Simulation summary

We ran r²SCAN+D3(BJ)-ATM on tetragonal Cs2SeF2Br4 in I4/mmm and found that its ΔEf is -1.62 eV per atom.

We ran HSE06 on cubic Ga2Pd in Fm-3m (remark: doubtful: it includes the strain energy of another functional's geometry) and found that its ΔEf is -0.53 eV per atom.